Calculated properties

Mg₂Al₂S₅ (magnesium aluminum sulfide) (P-3m1, trigonal), N dopant on a S site (NS), Wyckoff position 2d (1/3, 2/3, 0.39), most favorable growth conditions for the defect; r²SCAN+rVV10 with HSE06 band edges (remark: further charges may be stable); formation energy (charge 0, Fermi level at VBM): 1.98 eV; formation energy (charge -1, Fermi level at VBM): 2.56 eV
SrSiN₂ (P2₁/c, monoclinic), C dopant on a N site (CN), 4e site at (0.28, 0.73, 0.12), most favorable growth conditions for the defect; r²SCAN with HSE06 band edges; formation energy (charge +1, Fermi level at VBM): 1.11 eV; formation energy (charge 0, Fermi level at VBM): 1.65 eV; formation energy (charge -1, Fermi level at VBM): 3.19 eV
Lu₃B₅O₁₂ (Pmna, orthorhombic), Lu self-interstitial (Luᵢ), at the chemical potential limit most favorable to the defect; r²SCAN with HSE06 band edges; formation energy (charge -3, Fermi level at VBM): 31.26 eV
monoclinic magnesium wolframate, Ce dopant on a Mg site (CeMg), at the chemical potential limit most favorable to the defect; r²SCAN with HSE06 band edges (remark: further charges may be stable); formation energy (charge +2, Fermi level at VBM): -5.27 eV; formation energy (charge +1, Fermi level at VBM): -2.33 eV; formation energy (charge 0, Fermi level at VBM): 1.94 eV